Simulation summary

Within DFT-r2SCAN, V4W3Mo4 (space group I4/mmm) is found to have a g(EF) of 0.56 per eV per atom.
intermetallic LaPdAuSn (space group P6_3mc) was studied in DFT-r2SCAN, where its CIE L* equals 70, its a* coordinate in CIELAB color space equals 3, its CIE b* equals 5 and its CIELAB chroma C* equals 6.
Within DFT-HSE06, yttrium copper titanium sulfide (Y2CuTiS5) (space group Cmc2_1) is found to have a largest absolute integrated magnetization in any Ti atomic sphere of 0.74 Bohr magnetons.
Within r2SCAN+rVV10, Sr2AlSnTe5 (space group Cmc21) is found to have an average Sr Bader charge of 1.49 e, an average Al Bader charge of 1.97 e, an average Sn Bader charge of 0.77 e and an average Te Bader charge of -1.14 e.